As1 Br8 Ta1 (#10), using the SbTaBr₈ cell parameters
functional: HSE06@PBE
theoretical energy gap: 1.4 eV

Ga1 In1 S1 Se1 (#187), uniaxially strained by -1% along [0001]
functional: DFT (LDA)
cell volume per atom: 24 Å^3/atom